| Formula | System | Method | Remark | Result |
|---|---|---|---|---|
| H_i defect in amorphous In-Zn oxide, cation ratio In:Zn = 5:1 | averaged across samples, EF at the CBM, relative to half the H2 energy | r2SCAN | a learned potential made the glass; not checked against measurements | formation energy at the most stable site (charge +1) -1.74 eV; formation energy at the most stable site (charge -1, counting only the hydride at -1) 1.09 eV |
| H interstitial defect in a low-density amorphous InGaZnO4 network (5.53 g cm⁻³) | N = 168 atoms, sample 8, EF − E_CBM = 0, with respect to ½H2 | HSE06 | a learned potential made the glass; not checked against measurements; includes a lasting rearrangement of the glass | formation energy at the most stable site (charge -1, as a hydroxyl beside two trapped electrons) -0.35 eV |
| H_i defect in amorphous In-Ga oxide, cation ratio In:Ga = 1:1 | N = 180 atoms, sample 8, EF − E_CBM = 0, with respect to ½H2 | HSE06 (relaxed in HSE06) | a learned potential made the glass; not checked against measurements | formation energy at the most stable site (charge +1) -1.05 eV; formation energy at the most stable site (charge -1, counting only the hydride at -1) 1.07 eV; formation energy at the most stable site (charge -1, as a hydroxyl beside two trapped electrons) 0.84 eV |
| H_i defect in amorphous In-Ga oxide, cation ratio In:Ga = 1:2 | averaged across samples, EF at the CBM, relative to half the H2 energy | HSE06 (relaxed in HSE06) | a learned potential made the glass; not checked against measurements | formation energy at the most stable site (charge +1) -0.82 eV; formation energy at the most stable site (charge -1, counting only the hydride at -1) 0.57 eV |
| interstitial H in amorphous In-Ga-Zn oxide (In:Ga:Zn = 2:3:1) | 174-atom sample no. 7, Fermi level at the conduction band minimum, against ½H2 | DD-PBE0 | a learned potential made the glass; not checked against measurements | formation energy at the most stable site (charge +1) -0.70 eV; formation energy at the most stable site (charge -1, counting only the hydride at -1) 0.02 eV; formation energy at the most stable site (charge -1, as a hydroxyl beside two trapped electrons) -0.07 eV |
| interstitial hydrogen in amorphous indium gallium zinc oxide (In:Ga:Zn = 1:3:6) | averaged across samples, EF at the CBM, relative to half the H2 energy | HISS | a learned potential made the glass; not checked against measurements | formation energy at the most stable site (charge +1) -0.52 eV; formation energy at the most stable site (charge -1, counting only the hydride at -1) -0.24 eV |
| interstitial hydrogen in amorphous indium gallium zinc oxide (In:Ga:Zn = 10:1:1) | N = 177 atoms, sample 5, EF − E_CBM = 0, with respect to ½H2 | HSE06 | a learned potential made the glass; not checked against measurements | formation energy at the most stable site (charge +1) -1.78 eV; formation energy at the most stable site (charge -1, counting only the hydride at -1) 1.02 eV |
| missing oxygen atom in amorphous In-Zn oxide with an In-to-Zn atomic ratio of 1:3 | averaged across samples, EF at the CBM, relative to half the O2 energy | HSE06 (relaxed in HSE06) | a learned potential made the glass; not checked against measurements | formation energy at the most stable site (charge +2) 1.74 eV; formation energy at the most stable site (charge 0) 2.40 eV |
| missing oxygen atom in amorphous Ga-Zn oxide with an Ga-to-Zn atomic ratio of 1:5 | N = 150 atoms, sample 1, EF − E_CBM = 0, with respect to ½O2 | DD-PBE0 | a learned potential made the glass; not checked against measurements | formation energy at the most stable site (charge 0) 3.12 eV |
| interstitial hydrogen in amorphous indium gallium zinc oxide (In:Ga:Zn = 1:4:1) | N = 174 atoms, sample 6, EF − E_CBM = 0, with respect to ½H2 | DD-PBE0 | a learned potential made the glass; not checked against measurements | formation energy at the most stable site (charge +1) -0.22 eV; formation energy at the most stable site (charge -1, counting only the hydride at -1) -0.44 eV |
| H_i defect in amorphous In-Zn oxide, cation ratio In:Zn = 1:1 | N = 162 atoms, sample 6, EF − E_CBM = 0, with respect to ½H2 | r2SCAN | a learned potential made the glass; not checked against measurements; the trap may ionise in a larger cell | formation energy at the most stable site (charge -1, as a hydroxyl beside two trapped electrons) 0.19 eV |
| oxygen vacancy in amorphous In–Ga–Zn–O (In:Ga:Zn = 3:1:1) | N = 168 atoms, sample 5, EF − E_CBM = 0, with respect to ½O2 | r2SCAN | a learned potential made the glass; not checked against measurements | formation energy at the most stable site (charge +2) 1.93 eV; formation energy at the most stable site (charge 0) 2.63 eV |
| interstitial H in amorphous In-Ga-Zn oxide (In:Ga:Zn = 5:1:6) | 162-atom sample no. 2, Fermi level at the conduction band minimum, against ½H2 | DD-PBE0 | a learned potential made the glass; not checked against measurements; includes a lasting rearrangement of the glass | formation energy at the most stable site (charge -1, as a hydroxyl beside two trapped electrons) -0.19 eV |
| H_i defect in amorphous In-Zn oxide, cation ratio In:Zn = 1:2 | averaged across samples, EF at the CBM, relative to half the H2 energy | HSE06 (relaxed in HSE06) | a learned potential made the glass; not checked against measurements | formation energy at the most stable site (charge +1) -1.26 eV; formation energy at the most stable site (charge -1, counting only the hydride at -1) 0.85 eV |
| an O vacancy in amorphous In-Ga-Zn oxide (In:Ga:Zn = 4:2:3) | 168-atom sample no. 2, Fermi level at the conduction band minimum, against ½O2 | DD-PBE0 | a learned potential made the glass; not checked against measurements | formation energy at the most stable site (charge +2) 2.50 eV; formation energy at the most stable site (charge 0) 2.03 eV |
| interstitial hydrogen in amorphous indium gallium zinc oxide (In:Ga:Zn = 1:3:2) | N = 168 atoms, sample 5, EF − E_CBM = 0, with respect to ½H2 | DD-PBE0 | a learned potential made the glass; not checked against measurements; includes a lasting rearrangement of the glass | formation energy at the most stable site (charge -1, as a hydroxyl beside two trapped electrons) -0.13 eV |
| an O vacancy in amorphous Ga-Zn oxide (Ga:Zn = 2:1) | 168-atom sample no. 1, Fermi level at the conduction band minimum, against ½O2 | HSE06 (relaxed in HSE06) | a learned potential made the glass; not checked against measurements | formation energy at the most stable site (charge +2) 3.21 eV; formation energy at the most stable site (charge 0) 2.75 eV |
| oxygen vacancy in amorphous In–Ga–Zn–O (In:Ga:Zn = 2:1:3) | N = 162 atoms, sample 1, EF − E_CBM = 0, with respect to ½O2 | HISS | a learned potential made the glass; not checked against measurements | formation energy at the most stable site (charge +2) 1.89 eV; formation energy at the most stable site (charge 0) 2.74 eV |
| interstitial hydrogen in amorphous indium gallium zinc oxide (In:Ga:Zn = 3:2:1) | N = 174 atoms, sample 5, EF − E_CBM = 0, with respect to ½H2 | r2SCAN | a learned potential made the glass; not checked against measurements | formation energy at the most stable site (charge +1) -0.98 eV; formation energy at the most stable site (charge -1, counting only the hydride at -1) 1.20 eV |
| oxygen vacancy in amorphous In–Ga–Zn–O (In:Ga:Zn = 2:1:2) | N = 161 atoms, sample 6, EF − E_CBM = 0, with respect to ½O2 | DD-PBE0 | a learned potential made the glass; not checked against measurements | formation energy at the most stable site (charge +2) 2.43 eV; formation energy at the most stable site (charge 0) 2.51 eV |
| H_i defect in amorphous In-Zn oxide, cation ratio In:Zn = 2:1 | N = 168 atoms, sample 1, EF − E_CBM = 0, with respect to ½H2 | HSE06 | a learned potential made the glass; not checked against measurements; includes a lasting rearrangement of the glass | formation energy at the most stable site (charge -1, as a hydroxyl beside two trapped electrons) -0.27 eV |
| oxygen vacancy in amorphous In–Ga–Zn–O (In:Ga:Zn = 4:1:1) | N = 174 atoms, sample 1, EF − E_CBM = 0, with respect to ½O2 | HSE06 | a learned potential made the glass; not checked against measurements; corrected for the glass's own relaxation | formation energy at the most stable site (charge +2) 1.17 eV |
| interstitial H in amorphous Ga-Zn oxide (Ga:Zn = 1:1) | 162-atom sample no. 8, Fermi level at the conduction band minimum, against ½H2 | HSE06 (relaxed in HSE06) | a learned potential made the glass; not checked against measurements | formation energy at the most stable site (charge +1) -0.47 eV; formation energy at the most stable site (charge -1, counting only the hydride at -1) 0.41 eV; formation energy at the most stable site (charge -1, as a hydroxyl beside two trapped electrons) 0.58 eV |
| H interstitial defect in amorphous In2O3 | N = 180 atoms, sample 3, EF − E_CBM = 0, with respect to ½H2 | DD-PBE0 | a learned potential made the glass; not checked against measurements; includes a lasting rearrangement of the glass | formation energy at the most stable site (charge -1, as a hydroxyl beside two trapped electrons) -0.66 eV |
| interstitial hydrogen in amorphous indium gallium zinc oxide (In:Ga:Zn = 5:1:3) | N = 168 atoms, sample 2, EF − E_CBM = 0, with respect to ½H2 | HISS | a learned potential made the glass; not checked against measurements | formation energy at the most stable site (charge +1) -1.27 eV; formation energy at the most stable site (charge -1, counting only the hydride at -1) -0.07 eV |
| oxygen vacancy in amorphous In–Ga–Zn–O (In:Ga:Zn = 1:2:1) | N = 171 atoms, sample 5, EF − E_CBM = 0, with respect to ½O2 | DD-PBE0 | a learned potential made the glass; not checked against measurements; corrected for the glass's own relaxation | formation energy at the most stable site (charge +2) 3.81 eV; formation energy at the most stable site (charge 0) 2.37 eV |
| missing oxygen atom in amorphous Ga-Zn oxide with an Ga-to-Zn atomic ratio of 5:1 | N = 174 atoms, sample 1, EF − E_CBM = 0, with respect to ½O2 | r2SCAN | a learned potential made the glass; not checked against measurements; corrected for the glass's own relaxation | formation energy at the most stable site (charge +2) 2.91 eV |
| missing oxygen atom in amorphous In-Ga oxide with an In-to-Ga atomic ratio of 1:5 | N = 180 atoms, sample 2, EF − E_CBM = 0, with respect to ½O2 | HSE06 | a learned potential made the glass; not checked against measurements | formation energy at the most stable site (charge +2) 3.01 eV; formation energy at the most stable site (charge 0) 2.81 eV |
| H_i defect in amorphous In-Ga oxide, cation ratio In:Ga = 3:1 | N = 180 atoms, sample 2, EF − E_CBM = 0, with respect to ½H2 | HSE06 (relaxed in HSE06) | a learned potential made the glass; not checked against measurements | formation energy at the most stable site (charge +1) -1.33 eV; formation energy at the most stable site (charge -1, counting only the hydride at -1) 0.86 eV; formation energy at the most stable site (charge -1, as a hydroxyl beside two trapped electrons) 0.26 eV |
| interstitial hydrogen in amorphous indium gallium zinc oxide (In:Ga:Zn = 2:1:1) | N = 171 atoms, sample 6, EF − E_CBM = 0, with respect to ½H2 | HISS | a learned potential made the glass; not checked against measurements | formation energy at the most stable site (charge +1) -0.85 eV; formation energy at the most stable site (charge -1, counting only the hydride at -1) 0.86 eV; formation energy at the most stable site (charge -1, as a hydroxyl beside two trapped electrons) 0.73 eV |
| O-site vacancy in the amorphous phase of Ga2O3 | N = 180 atoms, sample 4, EF − E_CBM = 0, with respect to ½O2 | DD-PBE0 | a learned potential made the glass; not checked against measurements | formation energy at the most stable site (charge 0) 2.98 eV |